{"formula": "AlBN2", "sg": "P3m1, #156", "case": "pressure: 8 GPa", "xc": "mBJ", "hole mass (harmonic mean over directions) [m_e]": 0.901}
{"formula": "rock-salt KBr", "sg": "Fm-3m", "measured": "melting point = 1003 K (cubic, single crystal)", "xc": "r²SCAN", "hole mass (harmonic mean over directions) [m_e]": 1.404, "melting point [K]": 925.3}